* Pd diffusion along the Σ5 (310)[001] symmetric tilt grain boundary in fcc Au: GGA-PBEsol (remark: the same calculation in r2SCAN missed its lab check) energy of substitutional Pd above the most favourable Pd configuration there 0.00 eV, energy difference between the substitutional Pd–vacancy pair on Au sites and the most stable state of Pd there 0.18 eV